First-principles data

non-crystalline InGaZnO4 formed by cooling at 3 kelvin per picosecond, Ga atom (bonded to 4 O; 2.00 Å from the defect) at an O vacancy (charge +2; the missing O was bonded to 2 Ga and 1 Zn; nearest metals Ga at 1.9 Å, Zn at 1.9 Å, Ga at 2.0 Å, Zn at 3.2 Å and Zn at 3.3 Å) / LAK on r2SCAN geometries (remark: such values missed their lab check; a learned potential made the glass; the sign means little, as η is near 1) / quadrupole coupling C_Q of ⁷¹Ga -29.6 MHz